Simulation summary

| Formula | Symmetry | Case | experiment | Theory | Remark | Result |
|---|---|---|---|---|---|---|
| (100)-oriented tetragonal Mg3H2Cl4 surface | I4/mmm, No. 139 | film thickness 10.9 Å | - | HSE06@PBE | - | VBM depth below vacuum 8.3 eV |
| rhombohedral ordered In1.5Al0.5O3 | R3, No. 146 | Pb_Al, 1 in every 4 substituted | - | PBE+D3 | doubtful | cell spin magnetic moment 0.481 μB; largest local spin magnetic moment μ_spin 0.221 μB |
| tetragonal GeS2 | P4_2/nmc, No. 137 | V_Ge^0, 24-site supercell, μ_S at the S-rich limit | - | MACE-MPA-0+D3(BJ) (machine-learned potential) | - | formation enthalpy 1.4 eV |
| (111)-oriented Cu3Au-type MnPt3 surface | - | film thickness 6.7 Å | - | r²SCAN | doubtful: it includes the strain energy of another functional's geometry | surface energy σ 1.8 J/m2 |
| tetragonal MnFePtNi | P4mm, No. 99 | Cr_Fe, 1 in every 8 substituted | - | MACE-MPA-0 (machine-learned potential) | - | ΔE_sub 0.1 eV |
| zinc-blende CdS | F-43m | - | band gap 2.42 eV (sphalerite, 298 K) | B3LYP | - | calculated bandgap energy 2.6 eV |
| InGa3Al2N6 | P3m1 | Cd substituting for Al (site 1 of 2), 1 in 6 | - | PBE | doubtful: it includes the strain energy of another functional's geometry | ΔE_sub 4.7 eV |
| monoclinic CuAl7 | C2/m, No. 12 | In_Al (site 1 of 4), 1 in every 21 substituted | - | PBE+D4 | doubtful: the cell isn't fully relaxed | ΔE_sub 0.9 eV |
| monoclinic HfPt3S3Se5 | Pm, No. 6 | two-dimensional (2D) nanosheet, 2-layer-thick film | - | r2SCAN+D3(BJ) | - | calculated bandgap energy 0.7 eV |
| (100)-oriented tetragonal PtCu2 surface | I4/mmm, No. 139 | film thickness 4.1 Å | - | r²SCAN | doubtful: the cell's symmetry or starting geometry may have kept it from a lower structure | mean NN distance 2.487 Å; separation of the film's two opposite outermost atomic planes 3.342 Å; minimum distance between any two atoms 2.405 Å |
| (100)-oriented orthorhombic ZnSiN2 surface | - | film thickness 5.2 Å | - | HSE06@PBE | - | calculated bandgap energy 3.6 eV |
| (110)-oriented tetragonal Fe2RhCo surface | P4/mmm, No. 123 | film thickness 6.1 Å | - | PBEsol | - | net spin moment 2.2 μB/atom |